First-principles data

With r2SCAN-D4/SMD//B3LYP-D4 with no outer waters, we obtain for the aqueous conversion of [Hf(H2O)8]⁴⁺ (square antiprismatic, singlet) to [Hf(H2O)9]⁴⁺ (tricapped trigonal prismatic, singlet) (balanced by liquid water) (remark: not checked against measurements) a standard free energy change ΔG° at 25 °C of 23.8 kJ/mol.
Calculations on a Si vacancy near the interface of coherently strained Si0.75Ge0.25 on a Si(001) substrate (7.5 Å into the Si from interface 1, at a site bonded to 4 Si) with TASK (remark: one site in one model; the same calculation in HSE06 missed its lab check) yield an effective electron correlation energy, U_eff, of the defect in charge state +1 of 0.03 eV, an effective electron correlation energy, U_eff, of the defect in charge state 0 of 0.64 eV and an effective electron correlation energy, U_eff, of the defect in charge state -1 of 0.06 eV.
Calculations on AlHMe2 adsorbed on β-Si3N4(0001) with 6.0 NH2 and 6.0 NH per nm² (coverage 0.67 per nm², intact) with RPBE-D3//r2SCAN+rVV10 (remark: not checked against measurements; counts from the monomer, though the vapour can be largely dimers) yield an adsorbate binding energy Eb (more negative = stronger binding) of -1.51 eV.
With transition-state theory on HSE06-D3(BJ)//r2SCAN+rVV10, we obtain for the reaction O-[C3H9Si]* + HfI4 → O-HfI3* + [C3H9Si]I at a full inhibitor layer of (dimethylamino)trimethylsilane (bound by SiMe3(NMe2) + H* → SiC3H9* + C2H7N; 2.5 per nm²) on amorphous HfO2 film surface with an areal OH density of 6.7/nm² (1.19 nm² cell, gas at 10 Pa) (remark: not checked against measurements; from a constrained structure, not a true saddle; one patch of a glass that a learned potential made; with estimated vibrations) a log10 of the net rate per site in s⁻¹ at 150 °C, for this reaction in the absence of competing ones of 1.4, a log10 of the net rate per site in s⁻¹ at 250 °C, for this reaction in the absence of competing ones of 3.3 and a log10 of the net rate per site in s⁻¹ at 350 °C, for this reaction in the absence of competing ones of 2.9.
Calculations on the etch step CHF3(g) → CHF2 (on 1 O and 1 Ti) + F (on 1 Ti) (CHF3 breaking its C-F bond) on bare anatase TiO2(101) surface (1.16 nm² cell) with transition-state theory on RPBE//r2SCAN+rVV10 (remark: not checked against measurements) yield a log10 of the rate in s⁻¹ at which a free site reacts over the barrier with the gas at 1 Torr, 25 °C of -32.2, a log10 of the rate in s⁻¹ at which a free site reacts over the barrier with the gas at 1 Torr, 250 °C of -17.7 and a log10 of the rate in s⁻¹ at which a free site reacts over the barrier with the gas at 1 Torr, 600 °C of -9.8.
With HSE06-D3(BJ)//r2SCAN+rVV10, we obtain for the reaction Si2H6(g) + H* → SiH3* + SiH4(g) (exchange with a surface group; the molecule's Si atom gives one of its own H atoms to the leaving group, and takes the surface's) at a surface Si atom on hydrogen-terminated Si(001)-2×1 surface with one carbon atom just beneath the reaction site (2.36 nm² cell) (remark: not checked against measurements) an E_ads of the unreacted molecule (negative = bound) of -0.48 eV, an energy change on going from the separated reactants to the separated products of -0.27 eV, a reaction energy excluding product desorption (separated reactants to adsorbed products) of -0.50 eV and a product desorption energy of 0.22 eV.
With HSE06 on r2SCAN geometries, we obtain for an O atom (bonded to 3 Ga; 2.07 Å from the defect) at an O vacancy (charge +2; the missing O was bonded to 1 In and 2 Ga; nearest metals Ga at 1.8 Å, In at 2.3 Å, Ga at 2.7 Å, Ga at 2.8 Å and In at 3.2 Å) in amorphous In-Ga oxide (In:Ga = 1:1) (remark: such values missed their lab check; a learned potential made the glass; includes a lasting rearrangement of the glass) a ¹⁷O quadrupole coupling C_Q (eQV_zz/h) of 5.33 MHz.
Calculations on C on Si's site next to N on Si's site in diamond cubic Si (Fd-3m) (charge 0, spin 1/2, about C3v symmetry, nucleus: Si with 4 Si at 2.35 to 2.40 Å, 3.74 Å from the atom with the most spin, mean of 6 alike) with r2SCAN on HSE06 geometries (remark: sensitive to the k-mesh) yield a spin density integrated over the atom's Voronoi cell of 0.013 electrons.
Calculations on the reaction O-H* + HfCl4 → O-HfCl3* + HCl at a full inhibitor layer of bis(dimethylamino)dimethylsilane (bound by SiMe2(NMe2)2 + 2 H* → SiC4H13N* + C2H7N; 2.0 per nm²), less one molecule per cell, on a-WO3 with 4.1 OH/nm² (W native oxide model) (1.46 nm² cell, gas at 10 Pa) with transition-state theory on HSE06-D3(BJ)//r2SCAN+rVV10 (remark: not checked against measurements; one patch of a glass that a learned potential made; with estimated vibrations) yield a −kB d ln k_des/d(1/T) of the gaseous product at 250 °C of 0.41 eV and a decadic logarithm of the rate constant for release of the gaseous product from the surface in s⁻¹ at 250 °C of 12.0.
With B3LYP-D4/C-PCM, we obtain for the aqueous cleavage of the Si-O bond of Si(OH)3-OSi(OH)3 (a cluster model of SiO2) by OH⁻ (3 further explicit waters, etchant at 1 mol/L, associative path) (remark: this method missed its lab check) a free energy difference at 25 °C between the two points that fix the ωB97M-V barrier (upper minus lower) of 66.9 kJ/mol.
Calculations on the aqueous Hf(OH)3-OHf(OH)3 + F⁻ reaction (Hf–O cleavage, HfO2 cluster model) (no further explicit waters, etchant at 1 mol/L, a path on which the metal first binds the new group) with ωB97M-V/C-PCM//B3LYP-D4 (remark: this method missed its lab check; the metal has fewer neighbors than in many solids, so may react far more easily than its film; the metal may hold too few waters; with so few waters the separated reactants lie too high, so the etchant seems too reactive; ωB97M-V's barriers on metals are below measured ones; forms with a further bridge, which can be much lower, were left out) yield a Gibbs free energy of activation ΔG‡ at 25 °C for the greatest climb from the reactants or any previously reached minimum of 135.0 kJ/mol and a common logarithm of the transition-state theory (TST) rate per bond per second in 1 molar etchant at 25 °C of -10.9.
With RPBE, we obtain for the Cu adatom on the Al-terminated (11-1) surface of C2/m CuAl (top atoms shifted to the lowest form found in the cut's own cell, cell with β = 125°) (remark: the same calculation in r2SCAN missed its lab check on pure metals' adatoms; another, rearranged cut of this plane is lower; this form of the face wouldn't be stable in equilibrium) a diffusion barrier Em along [1-10] of 0.85 eV, a ΔEf + ΔEm for diffusive transport along [1-10], stoichiometric crystal at 300 °C of 1.13 eV, a migration barrier perpendicular to [1-10] of 0.88 eV and an activation energy for diffusion perpendicular to [1-10] (formation + migration), stoichiometric crystal at 300 °C of 1.16 eV.
Calculations on La1 Te2 (Pma2) (r2SCAN structure, axes b < a < c) with HSE06 + Boltzmann transport with a constant mean free path (remark: not checked against measurements; without dispersion, so weakly bound layers or chains may lie too far apart; its Fermi surface is small, so slight doping could change this greatly) yield a Δρ⊥/ρ0 (orbital, averaged over three axes, Bλ = 100 T·nm) of 8.4 %, a Δρ⊥/ρ0 (orbital, averaged over three axes, Bλ = 1000 T·nm) of 230 %, an orbital Δρ/ρ (B ∥ I, three-axis average, Bℓ = 100 T nm) of 0.068 % and an orbital Δρ/ρ (B ∥ I, three-axis average, Bℓ = 1000 T nm) of 0.76 %.
With ωB97M-V//ωB97X-D3(BJ), we obtain for the gas-phase dissociative ionization e⁻ + HfCl3(OPh) → HfCl3 + OPh⁺ + 2 e⁻ (remark: not checked against measurements) a thermochemical threshold at 0 K of 13.15 eV.
Calculations on Hf substituting for one Si atom at a depth of 4.4 Å in Si-terminated tetragonal MoSi2(112) with BEEF-vdW on rescaled rev-vdW-DF2 geometries (remark: the same calculation in rev-vdW-DF2 missed its lab check on pure metals) yield a Hf_Si defect formation energy with chemical potentials from solid Hf and solid Si of 1.17 eV.
Calculations on interstitial H in amorphous In-Ga-Zn oxide (In:Ga:Zn = 5:1:6) (mean over samples, Fermi level at the conduction band minimum, against ½H2) with HSE06 (relaxed in HSE06) (remark: a learned potential made the glass; not checked against measurements) yield a ΔEf of the most stable configuration among the sites, q = +1 of -1.16 eV and a lowest formation energy over sites at charge -1, considering only hydride configurations at -1 of 0.76 eV.
Calculations on a C substitutional on Si (CSi) in alpha-quartz SiO2 (charge 0, C2 symmetry, local vibrational mode: the 4th highest of 6, in a phonon gap) with r2SCAN yield a squared amplitude of the normalised mass-weighted eigenvector on a nearby Si atom (2nd largest value among 4 such atoms) of 0.06, a fraction of the mode's kinetic energy on a nearby Si atom (3rd largest contribution among 4 such atoms) of 0.05, a fraction of the mode's kinetic energy on a nearby Si atom (4th largest contribution among 4 such atoms) of 0.05 and an angle between the c axis and the displacement of the defect C atom of 89 degrees.
Calculations on surface decomposition of NbCl3* to NbCl2* + Cl* on the Si termination of NbSi2(10-12) with harmonic transition-state theory on rev-vdW-DF2 (remark: this method missed its lab check on barriers; the surface itself rearranges) yield a 200 °C forward rate constant, log10(k/s⁻¹) of 8.0, a 300 °C forward rate constant, log10(k/s⁻¹) of 8.9, a 400 °C forward rate constant, log10(k/s⁻¹) of 9.5 and a log10 of the reverse rate constant in s⁻¹ at 300 °C, per site at unit coverages of 8.5.
With ωB97M-V/C-PCM//B3LYP-D4, we obtain for the aqueous cleavage of the Si-Cl bond of SiCl(OH)2-Cl by F⁻ (3 further explicit waters, etchant at 1 mol/L, associative path) (remark: this method missed its lab check) a free energy of the pre-reaction complex with respect to the isolated reactants at 25 °C of -6.9 kJ/mol, a Gibbs free energy of the first transition state (Si-F bond formation) relative to the separated reactants at 25 °C of 19.9 kJ/mol, a ΔG(separated reactants → intermediate adduct) at 25 °C of -50.0 kJ/mol, a free energy of the second transition state (Si–Cl bond breaking) relative to the isolated reactants at 25 °C of -47.2 kJ/mol and a ΔG(separated reactants → product complex) at 25 °C of -90.5 kJ/mol.
Calculations on the formation of [Ti(C5H7NO4)(OH)2(H2O)] from [Ti(OH)4(H2O)2] and C5H9NO4 in aqueous solution with release of 3 H2O (ligand, in any protonation state: L-glutamate) with ωB97M-V/SMD//B3LYP-D4 with 12 explicit outer waters (remark: not checked against measurements, and ωB97M-V/SMD's mean absolute error on binding constants is 1.8 log units) yield a log10(Keq) at T = 25 °C of 3.7 and a ΔrG° at 25 °C of -21.1 kJ/mol.
With r2SCAN+rVV10, we obtain for the reaction O-H* + Mo(NtBu)2(NMe2)2 → O-Mo(NtBu)2(NMe2)* + HNMe2 (Mo(NtBu)2(NMe2)2 = bis(tert-butylimido)bis(dimethylamido)molybdenum) at a full inhibitor layer of acetylacetone (enol) (bound by Hacac + OH* → C5H7O2* + H2O; 3.6 per nm²) on amorphous Al2O3 film surface with an areal OH density of 7.2/nm² (1.11 nm² cell) (remark: a surface atom is drawn up, over an unknown barrier; an unconfirmed saddle; one patch of a glass that a learned potential made; the slab has a lower form) a reacting H-N distance at the transition state of 1.27 Å, a reacting Mo-O distance at the transition state of 2.27 Å, a reacting O-H distance at the transition state of 1.25 Å and a reacting Mo-N distance at the transition state of 2.16 Å.
With LAK on r2SCAN geometries, we obtain for an O atom (bonded to 4 In at 2.12 to 2.25 Å) in amorphous InGaZnO_x (In/Ga/Zn molar ratio 2/1/2) (defect-free, quenched sample 1) (remark: such values missed their lab check; a learned potential made the glass) a ¹⁷O quadrupole coupling C_Q (eQV_zz/h) of 1.12 MHz.
With r2SCAN + T-matrix and Boltzmann transport, we obtain for a Zr substitutional on In (ZrIn) in bixbyite In2O3 (Ia-3) (C2-symmetric In site, charge +1, no free-carrier scattering, 1e20 defects/cm³) (remark: this method missed its lab check on dopants that give free carriers; the defect's scattering is probably a little low) a ⟨τph-def⁻¹⟩ at 0.5 THz (IFC perturbation only) of 0.0027 ns⁻¹, a ⟨τph-def⁻¹⟩ at 1 THz (IFC perturbation only) of 0.050 ns⁻¹, a ⟨τph-def⁻¹⟩ at 1.5 THz (IFC perturbation only) of 0.29 ns⁻¹, a ⟨τph-def⁻¹⟩ at 2 THz (IFC perturbation only) of 1.1 ns⁻¹, a ⟨τph-def⁻¹⟩ at 3 THz (IFC perturbation only) of 9.1 ns⁻¹ and a ⟨τph-def⁻¹⟩ at 4 THz (IFC perturbation only) of 13 ns⁻¹.
With LC-ωPBE-D3(BJ)/SMD//B3LYP-D4, we obtain for NH4⁺-assisted cleavage by F⁻ of the Si–O bond in a SiF3-OSi(OH)3 cluster representing SiO2 in water (3 further explicit waters, etchant at 1 mol/L, its parts already together, associative path) (remark: this method missed its lab check; in ωB97M-V/SMD it lies below a neighboring minimum, so is no barrier from that side) a G(TS3, 2 H transfers) − ΣG(isolated reactants) at 25 °C of -2.6 kJ/mol and a Gibbs free energy change at 25 °C from the separated reactants to transition state 4 (H-transfer step) of -1.7 kJ/mol.